Computed values

In2SeS [R3m], +1.12% shear strain between [1-100] and [0001] / SevenNet-l3i5+D3(BJ) (machine-learned potential) (remark: without LO-TO splitting) / highest Γ-point phonon frequency: 263 cm-1